| Crystal | Space group | Case | Method | Result |
|---|---|---|---|---|
| HfTiN | Pmn2_1, No. 31 | +1.2% biaxial strain parallel to (010) | PBEsol | longest distance from Hf to its first shell of neighbours 2.214 Å; strain normal to the (010) plane -1.386 % |
| HfZr3O8 | Pmm2, No. 25 | +0.5% biaxial strain parallel to (010) | PBE | longest distance from Hf to its first shell of neighbours 2.073 Å; strain normal to the (010) plane -0.394 % |
| Zr4Hf3N7 | C2/m, No. 12 | +3% biaxial strain parallel to (001) | r2SCAN | longest distance from Hf to its first shell of neighbours 2.310 Å; strain normal to the (001) plane -2.057 % |
| HfTiSiGe | Pm | -1% biaxial strain in the (001) plane | PBEsol | longest distance from Hf to its first shell of neighbours 2.859 Å; strain normal to the (001) plane 0.983 % |
| TiHf2NbO8 | Pmmm, No. 47 | +1.2% biaxial strain parallel to (100) | PBEsol | longest distance from Hf to its first shell of neighbours 2.082 Å; strain normal to the (100) plane -0.854 % |
| HfZrO4 | P21/m | +2.4% biaxial strain in the (010) plane | PBE | longest distance from Hf to its first shell of neighbours 2.095 Å; strain normal to the (010) plane -1.848 % |
| HfTi7Si8 | Pm, No. 6 | ε_[010] = +1%, uniaxial | r2SCAN | longest distance from Hf to its first shell of neighbours 2.812 Å; mean transverse strain -0.282 % |
| Ti2HfMoC4 | C2/m | +1.2% uniaxial strain along [010] | r2SCAN | longest distance from Hf to its first shell of neighbours 2.254 Å; mean transverse strain -0.253 % |
| Hf2SnGeO8 | Immm, No. 71 | -0.5% biaxial strain parallel to (100) | r2SCAN | longest distance from Hf to its first shell of neighbours 2.087 Å; strain normal to the (100) plane 0.320 % |
| FeB-type HfSi | - | ε_[100] = -0.5%, uniaxial | PBE | longest distance from Hf to its first shell of neighbours 2.885 Å; mean transverse strain 0.147 % |
| Hf2Ta3WC6 | Cm, No. 8 | +2% biaxial strain parallel to (001) | PBE | longest distance from Hf to its first shell of neighbours 2.364 Å; strain normal to the (001) plane -1.250 % |
| Hf3TiNb2N6 | C2/m, No. 12 | ε_[001] = +1.5%, uniaxial | r2SCAN | longest distance from Hf to its first shell of neighbours 2.244 Å; mean transverse strain -0.399 % |
| Hf3Ti3N4O6 | Cm | +1.2% biaxial strain in the (001) plane | r2SCAN | longest distance from Hf to its first shell of neighbours 2.205 Å; strain normal to the (001) plane -0.781 % |
| MgHf2O5 | Cmcm | -1% biaxial strain in the (010) plane | PBEsol | longest distance from Hf to its first shell of neighbours 2.226 Å; strain normal to the (010) plane 0.808 % |
| MgHfTiO5 | Amm2, No. 38 | ε_[001] = -2.4%, uniaxial | PBEsol | longest distance from Hf to its first shell of neighbours 2.191 Å; mean transverse strain 0.756 % |
| HfZrNbN3 | Imm2, No. 44 | - | PBEsol | longest distance from Hf to its first shell of neighbours 2.229 Å |